Computed values

We ran r²SCAN on a freestanding 2.99-nm-thick (0001)-oriented thin film of ruthenium (space group No. 194) (thickness: 14 atomic layers, top-side adsorbate: ordered F at 7.9 atoms/nm², temperature: 300 K, transport direction: [11-20], partitioning: atomic-sphere projection) and found that its proportion of conductance from surface states in the ballistic limit (weight within 5 Å of the surface exceeding 75%) is 3 %.
When a freestanding 2.98-nm-thick (001)-oriented thin film of titanium disilicide (space group No. 70) (lattice parameters a < b < c, film of 14 atomic layers with ordered hydrogen adsorption on the top side (5.1 atoms nm⁻²), conduction along [1-10] at 300 K, resolved by projection onto atom-centered spheres) is calculated with r²SCAN, the proportion of conductance from surface states in the ballistic limit (weight within 5 Å of the surface exceeding 75%) is 4 %.
When a freestanding 3.11-nm-thick (111)-oriented thin film of iridium (space group No. 225) (thickness: 14 atomic layers, top-side adsorbate: ordered F at 7.8 atoms/nm², temperature: 300 K, transport direction: [10-1], partitioning: atomic-sphere projection) is calculated with r²SCAN, the proportion of conductance from surface states in the ballistic limit (weight within 5 Å of the surface exceeding 75%) is 0.0 %.